First-principles data

elementary step (CH3)3CNH2(ad) → CH3C(CH2)(CH3)NH2(ad) + H(ad) on acac-modified Ir(111) (ligand density 3.1 nm⁻²), 1.61 nm² cell, acac: acetylacetonate by r2SCAN+rVV10//rev-vdW-DF2 (remark: the same calculation in rev-vdW-DF2 missed its lab check on clean surfaces' barriers; the layer rearranges into a higher form than its reference, and a lower one may exist; the layer has a lower arrangement that the search missed; the search may have missed a lower arrangement of the layer) -> activation energy from the adsorbed reactant 0.56 eV